{"compound": "hydroxylated wurtzite ZnO(0001) surface with 5.6 OH per nm² in bridge sites", "system": "surface Zn atom (bonded to 4 O; 1.1 Å below the adsorbate-free surface's top heavy atom) beside the adsorbed product of the step OH* + tBuOH → OtBu* + H2O, adsorption density 0.92 nm⁻²", "method": "HSE06 ΔSCF on r2SCAN+rVV10 geometries", "remark": "the slab has an unscreened polarization field; the slab's own field lowers the top's lines by roughly 0.2 eV against the substrate's; the product may have lower forms", "EB(Zn 2p3/2) − EB(substrate Zn 2p3/2) [eV]": 0.57}